Within SevenNet-0+D3(BJ) (machine-learned potential), ScIn3O6 (R3) is found to have a volume of 13 Å³ per atom.
Within PET-OMAD-S (machine-learned potential), HgCdSTe (R3m) (+0.75% biaxial strain parallel to (10-10)) is found to have a volume of 30 Å³ per atom.
Within PBE+D3(BJ), Mo2SSe2Te (P3m1) (ordered P3m1 structure with 31% unlike-atom pairs) is found to have a volume of 20 Å³ per atom.
Within DFT-LDA, Ga4P3As (Amm2) (+1.5% uniaxial deformation along [100]) is found to have a volume of 20 Å³ per atom.